Computed values

AgLiRb4O4 in C2/m was studied in r2SCAN, where its energy of formation equals -1.1 eV per atom. Within r²SCAN+rVV10, Mg3Nd2Te5 in P-3m1 is found to have an energy of formation of -1.3 eV per atom. Within r2SCAN, C15 HfFe2 in Fd-3m is found to have an energy of formation of -0.3 eV per atom. CuSe3Br in Pmna was studied in HSEsol, where its energy of formation equals -0.2 eV per atom.